{"formula": "Ag2Au2Al", "sg": "C2/m", "xc": "HSE", "remark": "doubtful: the cell and its end members may not have kept one structure", "excess enthalpy over a mechanical mixture of I4/m Au₄Al and I4/m Ag₄Al [meV per atom]": -45.36}